DFT results

According to r2SCAN, NaPtPb₂ (space group Cmcm) has a field gradient Vzz (Pt) of 8.22 ×10²¹ V/m² and a field gradient's asymmetry (Pt) of 0.18.
According to r2SCAN, Hf2ZrIrCu2Al3 (space group Amm2) has a field gradient Vzz (Ir) of -13.9 ×10²¹ V/m², a field gradient's asymmetry (Ir) of 0.06, a quadrupole coupling size (Ir) of 274 MHz and a highest NQR line (Ir) of 137 MHz.
At the r2SCAN level, YPtGa₅ (space group P4/mmm) shows a field gradient Vzz (Pt) of 2.22 ×10²¹ V/m² and a field gradient's asymmetry (Pt) of 0.00.
According to r2SCAN, La₈CoNi₂ (space group C2/m) has a field gradient Vzz (Co) of -10.2 ×10²¹ V/m², a field gradient's asymmetry (Co) of 0.35, a quadrupole coupling size (Co) of 104 MHz, a highest NQR line (Co) of 21.9 MHz, a field gradient Vzz (Ni) of 5.62 ×10²¹ V/m² and a field gradient's asymmetry (Ni) of 0.55.